DFT results

r2SCAN+D3(BJ) gives Zn2HfSnO6 in P21/c (remark: doubtful: it includes the strain energy of another functional's geometry) a mixing energy relative to ZnHfO3 and ZnSnO3 in the Pnma structure of 0.311 meV atom⁻¹.
MACE-MPA-0 (machine-learned potential) gives Zn4HfSn3O12 in P-1 (remark: doubtful: the cell and its end members may not have kept one structure) a mixing energy relative to ZnHfO3 and ZnSnO3 in the Pnma structure of 0.033 meV atom⁻¹.